First-principles data

With r2SCAN meta-GGA, we obtain for hafnium nickel nitride (Hf2Ni5N) (No. 11) a density of 11.45 g/cm³, an energy above competing phases of 85 meV/atom, a cohesive energy of 5.75 eV/atom and a states at Fermi level of 0.55 per eV per atom.
With r²SCAN+rVV10, we obtain for Sc3AsSe6 (No. 193) a magnetic moment of 0.00 μB/atom.
With HSE06 hybrid DFT, we obtain for V3SrNSe4 (No. 59) a largest atomic moment of 1.60 μB, a magnetisation of 0.00 T and a lead of parallel spins over the best other order of -21 meV per magnetic atom.
With r²SCAN+rVV10, we obtain for ruthenium phosphide (Ru3P4) (No. 12) a magnetic moment of 0.00 μB/atom.